r²SCAN predicts that C4 Ti1 W3 (space group Amm2) has a volume of 10.5 Å³/atom. SevenNet-0 (machine-learned potential) gives Fe2 Ni1 Te3 (space group R-3c) (remark: doubtful: the cell and its end members may not have kept one structure) an energy of mixing from FeTe and NiTe in the P63/mmc structure of -7.615 meV/atom. PET-MAD-S 1.6 (machine-learned potential) gives Cu1 F3 (space group P6322) (-1% biaxial strain parallel to (10-10)) (remark: without LO-TO splitting) a highest zone-center phonon of 545 cm-1. LDA predicts that Al1 O6 Sr2 V1 (space group Fm-3m) (remark: doubtful: it includes the strain energy of another functional's geometry) has a formation energy of -3.23 eV/atom.